DFT results

the reaction Ir(EtCp)(chd)(g) + 7/2 N2H4(g) → Ir(s) + C6H6(g) + 7 HCN(g) + 9 H2(g) (chd: 1,3-cyclohexadiene) was studied in rev-vdW-DF2 (remark: this method missed its lab check, putting depositions too far uphill), where its reaction energy (electronic) equals 8.01 eV, its Gibbs free energy change at 200 °C for gaseous reactants and products each at 1 bar equals -2.83 eV, its Gibbs free energy change at 300 °C for gaseous reactants and products each at 1 bar equals -4.58 eV and its Gibbs free energy change at 400 °C for gaseous reactants and products each at 1 bar equals -6.36 eV.